Q: What does GGA-PBEsol give for a (100) slab of AuSn5P4 (gold tin phosphide) (No. 139) (thickness t = 5.9 Å) (remark: doubtful: the k-mesh, or the interpolation on it, may be too coarse)?
A: The work function Φ is 4.62 eV.

Task: estimate the r2SCAN+SOC result for a (10-10) slab of Hf6AlAs2 (hafnium aluminum arsenide) (No. 189) (thickness t = 6.3 Å).
Answer: work function Φ 3.83 eV

Task: estimate the rev-vdW-DF2 result for a (100) film of Ag4In5 (about 10 Å thick).
Answer: work function Φ 4.25 eV

Q: What does DFT-LDA give for intermetallic MgZrRh(100) (No. 129) (thickness t = 9.7 Å)?
A: The work function Φ is 3.45 eV.

Q: What does r²SCAN give for the (100) surface of Ti2Ir (I4/mmm) (6.1 Å film)?
A: The work function Φ is 3.74 eV.

Task: estimate the HISS result for a (10-11) slab of Fe3AlGe (iron aluminum germanide) (No. 166) (thickness t = 8.4 Å) (remark: doubtful).
Answer: work function Φ 4.33 eV

Task: estimate the r2SCAN+SOC result for intermetallic Zn2InAl2(100) (No. 139) (thickness t = 7.9 Å).
Answer: work function Φ 4.48 eV

Task: estimate the BEEF-vdW result for intermetallic Co2PtNi8(001) (No. 12) (thickness t = 16.1 Å).
Answer: work function Φ 4.52 eV

Task: estimate the HSE result for intermetallic Nb2CoNi3(10-10) (No. 194) (thickness t = 12.3 Å) (remark: doubtful).
Answer: work function Φ 4.24 eV

Task: estimate the r²SCAN result for neutral antisite Mo on the Ag sublattice in a sheet of Ag2MoBr6 (silver molybdenum bromide) (36-atom supercell).
Answer: work function Φ 6.22 eV

Q: What does HSE give for a (100) slab of Nb4VGe3 (niobium vanadium germanide) (No. 140) (thickness t = 10.0 Å)?
A: The work function Φ is 4.24 eV.

Q: What does GGA-PBEsol give for a slab model of the (100) surface of intermetallic SrMgPd (about 8 Å thick, with nickel in place of the outermost palladium)?
A: The work function Φ is 3.52 eV.

Task: estimate the GGA-PBEsol result for AsCaGeRu2(100) (No. 107) (thickness t = 4.2 Å).
Answer: work function Φ 4.30 eV

Q: What does r²SCAN give for a (101) slab of BaCo2N2 (barium cobalt nitride) (No. 140) (thickness t = 10.0 Å)?
A: The work function Φ is 3.25 eV.

Q: What does GGA-PBEsol give for a (10-10) slab of La2RhAs2 (lanthanum rhodium arsenide) (No. 194) (thickness t = 11.0 Å)?
A: The work function Φ is 3.13 eV.

Q: What does HSE give for intermetallic Ba6NiCu(10-10) (No. 163) (thickness t = 13.2 Å)?
A: The work function Φ is 2.32 eV.